Calculated properties

1. Si(100)-(2×1), with one Cl on each dimer atom, reaction SiH3Cl → SiH3* + Cl* (opening one of the surface's Si-Si bonds), 1.18 nm² cell: r2SCAN+rVV10 Si-Si separation at the saddle point (bond formed in the reaction) 2.56 Å, Cl–Si separation at the saddle point for the bond that forms 2.38 Å, dTS(Si–Cl) of the bond cleaved in the reaction 2.40 Å, transition-state distance of the cleaved Si-Si bond 2.94 Å, lower limit of the transition-state imaginary frequency 183 1/cm